DFT results

Crystal, Space group, System, Method, Result, measured
Cd4MgS2Se3, Imm2, (001) plane strained biaxially by +1.5%, TM, calculated VBM–CBM gap 1.2 eV, -
Al3Ga3P2Sb4, P3m1, -, DFT-LDA, average volume per atom 25 Å³/atom, -
I, P2/c, +1% biaxial strain in the (001) plane, rVV10, length of lattice vector a 4.485 Å; lattice constant b 4.762 Å; lattice constant c 8.842 Å; mass density 4.949 g cm⁻³; average distance from each atom to its closest neighbor 3.004 Å; shortest bond length from I to its first coordination sphere 3.004 Å, "unstrained I2 (rhombic, Cmce): density 4.93 g/cm³"
Sc2SSeTe, P2_1/m, -, GW (G0W0 from r²SCAN), calculated VBM–CBM gap 1.6 eV, -
WKCsO2F4, Cm, (001) plane strained biaxially by +3%, PBEsol+SOC, calculated VBM–CBM gap 2.9 eV, -
AgCo3Ca2, R-3m, -, DFT (PBEsol), calculated VBM–CBM gap 0.0 eV, -
In3GaS3Se3, R3, -2% biaxial strain in the (0001) plane, HSE06 hybrid DFT, calculated direct band gap 0.413 eV; E_strain 9.150 meV per atom; half-trace of the in-plane stress tensor (compression negative) -3.278 GPa, -
CuCaCsSe2, Cmme, -, DD-RSH-CAM, calculated direct band gap 4.341 eV, -